First-principles data

r2SCAN gives the (110) surface of YAgCuIn in F-43m (4.8 Å film) a surface energy of 1.1 J/m².
LDA predicts that rhombohedral Cd3 Mg2 S5 (11-20) in R-3m, #166 (7.5 Å thick) (remark: doubtful: it includes the strain energy of another functional's geometry) has a surface energy of 0.8 J/m².
HISS gives trigonal Cr1 Mo2 N4 Ru1 (10-10) in P-3m1, #164 (9.7 Å thick) (remark: doubtful: it includes the strain energy of another functional's geometry) a surface energy of 1.0 J/m².
HSE06 gives monoclinic Se3 Ta2 (010) in P2₁/m, #11 (5.0 Å thick) (remark: doubtful: it includes the strain energy of another functional's geometry) a surface energy of 0.7 J/m².
r2SCAN gives orthorhombic Ag1 Rb2 S4 Ta1 (010) in Fddd, #70 (16.9 Å thick) a surface energy of 0.2 J/m².
PBEsol gives tetragonal As4 In5 P1 (100) in I4/mmm, #139 (7.9 Å thick) a surface energy of 0.6 J/m².
LDA gives tetragonal Bi1 Sn4 Te5 (110) in I4/m, #87 (7.0 Å thick) (remark: doubtful: it includes the strain energy of another functional's geometry) a surface energy of 0.4 J/m².
HSE06 gives tetragonal Ta2 W1 (001) in I4/mmm, #139 (14.6 Å thick) (remark: doubtful: it includes the strain energy of another functional's geometry) a surface energy of 2.8 J/m².
HSE06 gives tetragonal Se1 Te2 Y3 (110) in I4/mmm, #139 (11.8 Å thick) (remark: doubtful: it includes the strain energy of another functional's geometry) a surface energy of 0.3 J/m².
MEAM (force field) gives the (010) surface of Cr5Fe3 in Cmmm (7.9 Å film) a surface energy of 2.3 J/m².
r2SCAN predicts that orthorhombic Lu2 S2 Te1 (010) in Immm, #71 (13.1 Å thick) has a surface energy of 0.5 J/m².
r2SCAN gives tetragonal Nb1 Pt2 (110) in I4/mmm, #139 (4.8 Å thick) a surface energy of 1.8 J/m².
PBEsol gives monoclinic Cu1 Ga1 O1 S1 (001) in P2₁/c, #14 (5.9 Å thick) a surface energy of 0.6 J/m².
vdW-DF2 predicts that tetragonal Nb1 Ru3 Ta1 Ti1 (110) in P4mm, #99 (4.3 Å thick) (remark: doubtful: it includes the strain energy of another functional's geometry) has a surface energy of 1.8 J/m².
HSE06 predicts that monoclinic Ga6 P5 Sb1 (010) in Cm, #8 (5.9 Å thick) has a surface energy of 0.9 J/m².
vdW-DF-C09 predicts that the (001) surface of NbV2Ga2 in C2/m (4.8 Å film) (remark: doubtful: it includes the strain energy of another functional's geometry) has a surface energy of 2.8 J/m².